crystal; space group; system; theory; density of states within about 0.4 eV of the Fermi level [states/eV per atom]
Ta5Si3; Fmmm; neutral Si vacancy (10-fold site), 32-atom cell; r²SCAN; 0.319